DFT results

| compound | system | functional | remark | result |
|---|---|---|---|---|
| layered hexagonal (held flat) GaN with Sr on 8.33% of the cation sites and Zr on 8.33% of the cation sites | stress-free, one quasi-random Ga40Sr4Zr4N48 cell | r²SCAN | not checked against measurements | unit-cell parameter a 3.419 Å; unit-cell edge c 4.799 Å |
| hydroxylated monoclinic HfO2(-111), with 2.3 terminal OH, 2.3 bridging OH and 2.3 H2O per nm² | etch step *Hf + *OH + HF(g) + NH3(g) → *Hf-F + H2O(g) + NH3(g) (HF turning OH into H2O, with NH3 as the proton's relay), 1.31 nm² cell | RPBE//r2SCAN+rVV10 | not checked against measurements; a better way to the gas may need less; a higher saddle may lie on the way; the saddle covers only a later part of the step | effective activation energy E_a,eff (largest uphill climb from any state to a later one, desorption included) 0.64 eV |